compound	symmetry	case	method	remark	result
defect complex of an oxygen vacancy and an added hydrogen atom near the a-ZrO2/a-Al2O3 heterointerface	-	5.2 Å into the amorphous Al2O3 from interface 1	r²SCAN	one site in one model; includes a wider rearrangement of the stack; not checked against measurements	energy released on binding a free H atom, with the defect in charge state +1 both before and after 4.27 eV; binding energy with respect to atomic H (positive = exothermic binding) at EF = EV + Eg/2 of amorphous ZrO2 4.02 eV
zinc-blende SiGe	F-43m	vacancy of Ge next to interstitial H, an ordered alloy, net spin 0 μB at charge -1 and 1 μB at charge -2	HSE06	the same atoms are lower as another defect; the spin is unsure; from an extrapolated curve; such barriers missed their lab check, and real ones can be far lower	classical hole capture barrier at charge -2 from the configuration coordinate diagram 0.84 eV
a shorted capacitor of wurtzite ZnO (0001) between Ag(111) electrodes	-	8 cation planes thick, fcc Ag strained to fit the film, abrupt single-domain model	PBEsol with a finer k-mesh on r²SCAN+rVV10 geometries	the same calculation in HSE06 missed its lab check; sensitive to the k-mesh; a band edge is near the Fermi level in r2SCAN+rVV10, so carriers may spill into the film	Φn (P pointing away from the interface) -0.13 eV; Φn (P pointing toward the interface) -0.39 eV; hole SBH at the interface on the tail side of the polarization vector 0.84 eV; φBp at the interface where P points from the film into the electrode 1.10 eV
gaseous TaEtCl3	-	name: trichloro(ethyl)tantalum	CCSD(T)//ωB97X-D3(BJ)	not checked against measurements; a ground state's spin is unsure	adiabatic electron affinity (AEA) 1.37 eV; vertical detachment energy of the anion 1.75 eV